Computed values

Calculations on BaGaAs (Cm, no. 8) with r2SCAN with spin–orbit coupling yield a spin splitting ΔEVB of 16 meV, a valence-band linear Rashba/Dresselhaus spin-splitting coefficient of 0.28 eV Å, a conduction-electron spin splitting of 0.00 meV and a k-linear conduction-band spin-splitting coefficient of 0.15 eV Å.

With r2SCAN+rVV10, we obtain for Rb8Au2O3 (C2/m, no. 12) an electron DOS effective mass of 0.52 m₀, an effective DOS Nc (T = 300 K) of 9.4e+18 cm^-3, an energy of the next conduction band above the lowest one of 0.56 eV, a hole effective mass of 12 m₀, a hole DOS mass mdh of 13 m₀ and an effective density of states for holes at T = 300 K of 1.1e+21 cm^-3.

With r2SCAN, we obtain for L12 MnZn3 (Pm-3m, no. 221) an elastic constant C11 of 152 GPa, an elastic constant C12 of 67.6 GPa and an elastic constant C44 of 75.4 GPa.

With r2SCAN, we obtain for La2Pt4Ge3Bi (P-4m2, no. 115) an imaginary part of the dielectric constant due to interband transitions at 3 eV of 9.7 and an imaginary part of the dielectric constant due to interband transitions at 5 eV of 9.5.

Calculations on YPd6In5 (Cmmm, no. 65) with r2SCAN yield an Y-4d N(EF) per eV per Y atom of 0.51, a Pd-4d N(EF) per eV per Pd atom of 0.19, an In-5s N(EF) per eV per In atom of 0.071 and an In-5p N(EF) per eV per In atom of 0.31.

Calculations on Sr2InGaN (P2_1/m, no. 11) with r2SCAN+rVV10 yield a density of states at the Fermi energy of 0.36 per eV per atom.

With r2SCAN, we obtain for Ca2LaGa3 (Cmmm) a V/N of 25 Å³ per atom.

With r2SCAN+U, we obtain for Mn3FeO8 (P6_3mc, no. 186) a CBM effective mass of 8.70 m₀.

With r2SCAN+rVV10 shifted to the HSE06 gap, we obtain for FrYS2 (R-3m, no. 166) a refractive index at 589 nm (E ⊥ c) of 2.31 and a refractive index n in the crystallographic c direction at λ = 589 nm of 2.27.

Calculations on La6P2NTe3 (C2/m, no. 12) with r2SCAN+rVV10 yield a 5d orbital population per La atom (occupied states) of 2.0, an occupied La 5d band center relative to the Fermi level of -2.80 eV, a 4f orbital population per La atom (occupied states) of 0.2, an occupied La 4f band center relative to the Fermi level of -2.29 eV, a 3p orbital population per P atom (occupied states) of 3.7 and an occupied P 3p band center relative to the Fermi level of -2.63 eV.

With r2SCAN, we obtain for ThPb3 (Pm-3m, no. 221) a 6p orbital population per Pb atom (occupied states) of 2.4 and an occupied Pb 6p band center relative to the Fermi level of -2.62 eV.

With r2SCAN+rVV10, we obtain for CsNaHg2I6 (R-3, no. 148) a heat of formation of -0.8 eV atom⁻¹.

Calculations on Mg2MnTiN4 (P2/m, no. 10) with r2SCAN yield a mean atomic spin moment of manganese including its induced spin density of 3 μ_B.

With r2SCAN, we obtain for ScMg3 (P6_3/mmc, no. 194) a width of the hyperbolic frequency range of 0.00 eV and an absorptive part ε2 of the interband dielectric function averaged from 800 to 2500 nm of 38.

Calculations on Zn2(BO3)(OH)·H2O (P1, no. 1) with r2SCAN+rVV10 yield a 3d orbital population per Zn atom (occupied states) of 9.9, an occupied Zn 3d band center relative to the valence band maximum of -3.93 eV, a 1s orbital population per H atom (occupied states) of 0.3, an occupied H 1s band center relative to the valence band maximum of -6.62 eV, a 2p orbital population per B atom (occupied states) of 1.0 and an occupied B 2p band center relative to the valence band maximum of -4.61 eV.

Calculations on TiTcRhSn (F-43m, no. 216) with r2SCAN yield a L* of 81, a CIELAB red-green coordinate a* of -1, a b* coordinate in CIELAB colour space of 1 and a chroma C* of 1.

Calculations on KCaCuCl4 (P2_1/m, no. 11) with r2SCAN+rVV10 shifted to the HSE06 gap yield a direct optical absorption onset E_onset at 1 μm⁻¹ of 4.87 eV, a calculated offset of the absorption onset above the band gap of 0.39 eV, a direct optical absorption onset E_onset at 10 μm⁻¹ of 5.82 eV, a direct absorption coefficient at 589 nm of 0.00 per μm and an ideal solar cell efficiency for a 0.5 μm thick absorber with direct absorption only of 0.0 %.

With r2SCAN, we obtain for SrBi7Ti6O24 (P1, no. 1) a band-gap shift per unit pressure of -24.2 meV/GPa, a calculated volumetric deformation potential of the energy gap of 2.08 eV, a calculated rate of change of the minimum vertical gap with the natural logarithm of volume of 0.27 eV and a bulk modulus B of 86.0 GPa.

With r2SCAN, we obtain for FeCo2 (C2/m, no. 12) a 3d orbital population per Fe atom (occupied states) of 6.7, an occupied Fe 3d band center relative to the Fermi level of -3.17 eV, a 3d orbital population per Co atom (occupied states) of 7.7 and an occupied Co 3d band center relative to the Fermi level of -3.13 eV.

Calculations on CaZn2Br6·6H2O (C2/m, no. 12) with r2SCAN+rVV10 shifted to the HSE06 gap yield a refractive index at 14° from [001] at a wavelength of 589 nm of 1.69, a nb(589 nm) of 1.72 and a n(589 nm) at 37° from the a axis of 1.73.

Calculations on BaMg2InGa (I4mm, no. 107) with r2SCAN yield a Bader partial charge averaged over Ba sites of 1.20 e, a Bader partial charge averaged over Mg sites of 1.30 e, a Bader partial charge averaged over In sites of -1.78 e and a Bader partial charge averaged over Ga sites of -2.01 e.

With r2SCAN, we obtain for YAg4Zn2 (I4/mmm) a resistivity–mean free path product along the worst axis of 13.3 ×10⁻¹⁶ Ω m².

Calculations on FrAuH3 (I4/mmm, no. 139) with r2SCAN yield a Bader partial charge averaged over Fr sites of 0.85 e, a Bader partial charge averaged over Au sites of -0.09 e and a Bader partial charge averaged over H sites of -0.25 e.

With r2SCAN, we obtain for HfTi2Mo (P4/mmm) a Drude plasma energy ħΩ_p of 4.87 eV, a r.m.s. Fermi speed of 3.23 ×10⁵ m/s, a ρλ of 7.10 ×10⁻¹⁶ Ω m², a minimum plasma energy ħω_p of 3.90 eV, a maximum plasma frequency of 5.29 eV and a figure of merit ρλ along the optimal transport axis of 5.91 ×10⁻¹⁶ Ω m².